CuBOSe (Cc) by TASK => hole mass (harmonic mean over directions) 0.980 m_e
orthorhombic InGa₅NPAs₄ (Pmm2, orthorhombic) by DFT (r2SCAN) (remark: doubtful: the gap is so narrow that the bands may be inverted) => hole mass (harmonic mean over directions) 0.082 m_e
tetragonal Cd₂ZnS₂Te (I4̄m2, tetragonal) by DFT-PBEsol (remark: doubtful) => hole mass (harmonic mean over directions) 0.509 m_e
trigonal CaGeSeO₆ (P312, trigonal) by SOGGA11 (remark: doubtful) => hole mass (harmonic mean over directions) 5.203 m_e